First-principles data

Compound	Symmetry	Case	Theory	Remark	Result
tetragonal O10Sn3Sr4	I4/mmm	+1.6% equibiaxial strain in (100)	r²SCAN50	-	calculated energy gap 6.73 eV
orthorhombic C2ScTa	Pmmn	uniaxially strained by -3% along [100]	revTPSS	-	calculated energy gap 0.00 eV
Cs2MnF6	P-3m1	+2% biaxial strain in the (0001) plane, other dimensions held	B1WC	-	maximum site-projected spin moment 2.819 μ_B
IrRh5Al8	P2/m	+1.5% biaxial strain in the (001) plane	optB88-vdW	-	density of states N(E) averaged over approximately E_F ± 0.4 eV 0.428 states/eV per atom
monoclinic Ga2O7Ti2	C2/m	-	DFT-r2SCAN	-	directionally averaged hole effective mass (harmonic mean) 1.765 m_0
rhombohedral CdS4Te2Zn5	R3	-	vdW-DF-cx	-	formation energy from the elements -0.70 eV per atom
rhombohedral Hg2Mg4Pd	R-3m	-	DFT-HSE06	-	calculated energy gap 0.00 eV
tetragonal NTeU	P4/nmm	-	HSE06+D3(BJ)	-	magnetic moment per atom 0.33 μB per atom
tetragonal Al8Ir	I4/mmm	-	rev-vdW-DF2	-	density of states N(E) averaged over approximately E_F ± 0.2 eV 0.437 states/eV per atom
Pt2Al	Pnma	+1.5% biaxial strain in the (100) plane, other dimensions held	r²SCAN-L	-	density of states N(E) averaged over approximately E_F ± 0.4 eV 0.370 states/eV per atom
MgAl	C2/m	-	DFT-r2SCAN	doubtful	Fermi velocity averaged over the Fermi surface 10.73 10⁵ m/s
rhombohedral Al3GaMg2O8	R3m	+1.2% equibiaxial strain in (10-10)	DFT-HSE06	-	electron effective mass m* 0.36 m_0